Au₅Sb (space group R32, No. 155) by PW91 => frequency of the lowest Γ-point optical mode (negative values denote imaginary frequencies) 46.17 cm^-1
AlCoRuTa (space group P4mm, No. 99), at 2 gigapascals by MACE-MPA-0 (machine-learned potential) => frequency of the lowest Γ-point optical mode (negative values denote imaginary frequencies) 135.1 cm^-1
In2GaAl2Sb5 (space group R3m), +0.5% uniaxial strain along [1-100] by GGA-PBE => mean atomic volume 32.7 Å³/atom
ScInN2 (space group R-3m), -3.6% biaxial strain in the (0001) plane by LDA => frequency of the lowest Γ-point optical mode (negative values denote imaginary frequencies) 146.1 cm^-1
indium vanadate (space group Cmmm, No. 65) by GGA-PBEsol (remark: doubtful: it includes the strain energy of another functional's geometry) => formation energy per atom -1.93 eV/atom
Au2Zn (space group Fd-3m) by GGA-PBEsol => electronic density of states near the Fermi level (within about 0.2 eV) 0.351 states/eV per atom
InAlN2 (space group P3m1), +0.5% uniaxial strain along [0001] by GGA-PBEsol (remark: without LO-TO splitting) => highest-frequency Γ mode without LO–TO splitting 702 cm^-1
AlBN2 (space group C2/m), at 3 GPa by LDA => mean atomic volume 9.4 Å³/atom